Computed values

Bi₂MgSr₂ in Cmc2₁ by DFT-PBEsol -> formation energy -0.8 eV/atom